First-principles data

When La₂NiIr in No. 11 is calculated with DFT-r2SCAN, the abs. cross section per particle volume (small sphere in water, 400–700 nm) is 14 μm²/μm³ and the abs. cross section per particle volume (small sphere in water, 700–1350 nm) is 4.3 μm²/μm³.
We ran DFT-r2SCAN on LiCuF₅ in No. 15 and found that its max. atomic-sphere spin moment ms is 0.39 Bohr magnetons, its splitting between spin-up and spin-down bands averaged over the top 1 eV of filled states is 0.007 eV, its avg. spin splitting (CBM to CBM + 1 eV) is 0.008 eV and its energy change from the most favourable altermagnetic order to the most favourable competing order is -0.1 meV per magnetic atom.